Crystal, Symmetry, System, Functional, Remark, Result
interstitial H in amorphous In2O3, -, 180-atom sample no. 4, DD-PBE0, a learned potential made the glass; not checked against measurements, "E_c − E(+1/-1) between the ground-state sites of the two charge states (q = -1: hydride only) -0.90 eV; +1/-1 transition level depth below the conduction band edge, from the global-minimum site of each charge state -0.60 eV"
α-Al2O3, R-3c, "C on the O site, charge 0, C2 symmetry", HSE06 at r2SCAN's lattice, -, mean separation of the defect's carbon atom from 2 neighbouring aluminum atoms 1.932 Å
near-interface carbon interstitial in SiO2/4H-SiC(11-20), -, "6.4 Å into the 4H-SiC from interface 1, bonded to 1 C + 2 Si at charge +2, bonded to 1 C + 3 Si at charge -2", r2SCAN meta-GGA, one site in one model; the same calculation in HSE06 missed its lab check, thermodynamic transition level ε(+2/+1) relative to the 4H-SiC valence band maximum 0.57 eV; thermodynamic transition level ε(+1/0) relative to the 4H-SiC valence band maximum 1.19 eV; thermodynamic transition level ε(0/-1) relative to the 4H-SiC valence band maximum 2.10 eV; thermodynamic transition level ε(-1/-2) relative to the 4H-SiC valence band maximum 2.38 eV
beta-Si3N4, -, "complex formed by Ti on the Si site and H at an interstitial site, charge -1, Cs symmetry, local vibrational mode: the highest of 8, mainly a stretch of Ti-H", RPBE at r2SCAN's lattice, -, harmonic wavenumber 1698 1/cm
"hole-induced peroxide defect (self-trapped holes, net charge +2) in amorphous In-Ga-Zn oxide of atomic ratio In:Ga:Zn = 1:1:4", -, -, HSE06 hybrid DFT, "a learned potential made the glass; not checked against measurements, and a related check on crystals missed", s.d. of the (+2/0) transition energy level across sites at the valence band maximum (VBM) 0.24 eV; VBM-referenced (+2/0) transition level standard deviation over sites at the upper edge of the valence band 0.23 eV
amorphous Ga-Zn oxide (Ga:Zn = 1:5), -, "O atom (bonded to 3 Zn; 3.19 Å from the defect) at an O vacancy holding one H (charge -1; as H on metal; the missing O was bonded to 4 Zn; nearest metals Zn at 1.7 Å, Zn at 2.1 Å, Zn at 2.2 Å, Zn at 2.7 Å and Ga at 3.1 Å)", r2SCAN meta-GGA, "not checked against measurements; a learned potential made the glass; it may ionize in a larger cell; metals trap two of the electrons, and in HSE06 such forms are almost never as stable as charge +1; without the cell's charged background, about 0.2 eV higher per unit of positive charge; with the core hole its sign may differ", initial-state chemical shift of the O 1s binding energy from its mean in the defect-free film -0.76 eV; initial-state O 1s core-level shift (CLS) from the same atom's binding energy in the pristine structure -0.04 eV
Cl⁻ formation from gas-phase WF2Cl⁻ by neutral loss of WF2, -, -, ωB97M-V//ωB97X-D3(BJ), not checked against measurements; a ground state's spin is unsure, 0 K dissociation energy 1.58 eV
SiF4* → SiF3* + F* on the Si-terminated TaSi2(10-12) surface, -, -, optB88-vdW//rev-vdW-DF2, not checked against measurements, "reaction energy E_rxn, non-interacting separate adsorbates -0.25 eV"